First-principles data

crystal & symmetry & system & theory & mean distance to the nearest neighbour [Å] & distance between the film's outermost nuclei [Å] & shortest distance between two atoms [Å] \\
\hline
Y$_3$Se$_2$S$_2$ & C2/m, no. 12 & (001) surface, slab thickness = 6.8 Å & r2SCAN & 2.732 & 5.115 & 2.704 \\